Q: What does DFT-r2SCAN give for Sr3Ca (Pm-3m)?
A: The ⟨V<sub>Bader</sub>⟩(Sr) is 44.5 Å^3 and the ⟨V<sub>Bader</sub>⟩(Ca) is 79.3 Å^3.